{"compound": "tungsten adatom on aluminum (111)", "method": "transition-state theory on RPBE", "remark": "the same calculation in r2SCAN+rVV10 missed its lab check on barriers; functionals disagree on its spin; the prefactor is assumed, and may be tenfold off; only a scale, as the barrier is under 3 kT", "single-path rate of place exchange between adatom and surface atom at 100 °C [s⁻¹]": 4.7e+11, "single-path rate of place exchange between adatom and surface atom at 250 °C [s⁻¹]": 1.5e+12, "single-path rate of place exchange between adatom and surface atom at 400 °C [s⁻¹]": 3e+12}